Calculated properties

Compound  System  Theory  Remark  Result
perovskite-type SrTiO3  (001) film at -0.5% biaxial strain, space group Cm, pseudocubic axes a ≤ b, single domain at 0 K and fixed strain  GGA-PBEsol  the same calculation in r2SCAN+rVV10 missed its lab check; functionals disagree on whether it's polar; seems to include a switch that may be irreversible; the cell is polar, so this may be a frozen ferroelectric's response; its symmetry isn't settled; omits the quantum motion that keeps real SrTiO3 non-polar  relative permittivity normal to the film between −1 and +1 MV/cm 270; change in out-of-plane polarization from 0 to 1 MV/cm, for the stiffer sign of the field 9.50 μC/cm2; volumetric energy storage density (ESD) at 1 MV/cm across the film thickness in the stiffer bias polarity 4.37 J/cm³
rutile TiO2 with 2 Al for Ti and 1 O vacancy in 8 formula units  lowest arrangement found, (110) film at +1% biaxial strain, space group Cm, the ideal rutile cell's axes a ≤ b, single domain at 0 K and fixed strain  GGA-PBEsol  the same calculation in r2SCAN+rVV10 missed its lab check; undoped rutile TiO2 comes out much too soft  relative permittivity normal to the film between −1 and +1 MV/cm 33.3; change in out-of-plane polarization from 0 to 1 MV/cm, for the stiffer sign of the field 2.65 μC/cm2; volumetric energy storage density (ESD) at 1 MV/cm across the film thickness in the stiffer bias polarity 1.30 J/cm³
Sn-doped Sr2TiO4 (Ruddlesden-Popper phase, 1 Ti replaced per 4 formula units)  stress-free, space group P4/m, the ideal Ruddlesden-Popper cell's axes a ≤ b, single domain at 0 K and fixed strain  GGA-PBEsol  the same calculation in r2SCAN+rVV10 missed its lab check  dielectric constant along b between fields of ±1 MV/cm 79.0; P_ind along b at 1 MV/cm 6.90 μC/cm2; energy stored per unit volume in a 1 MV/cm field parallel to b 2.97 J/cm³
rutile TiO2 supercell (8 formula units) containing 2 interstitial H plus 2 Y substituting for Ti  lowest arrangement found, stress-free, space group Ima2, the ideal rutile cell's axes a ≤ b, single domain at 0 K and fixed strain  GGA-PBEsol  the same calculation in r2SCAN+rVV10 missed its lab check; undoped rutile TiO2 comes out much too soft  c-axis large-signal dielectric constant κ for a ±1 MV/cm field swing 62.5; field-induced polarization at 1 MV/cm along the c axis 5.44 μC/cm2; stored energy density U under an electric field of 1 MV/cm along c 2.72 J/cm³